β-Si3N4 (space group P63/m), Al on Si's site next to a vacancy of N, charge +1, spin 1/2, on the N site with 3 Si at a mean 1.73 Å, about Cs symmetry, nucleus: N with 3 Si at 1.69 to 1.76 Å, 1.69 Å from the atom with the most spin, mean of 2 alike, the lower in isotropic coupling's size of 2 such | HSE06 (remark: this charge is never the stable one) | atomic p spin population ρ_p (PAW sphere) 0.017 electrons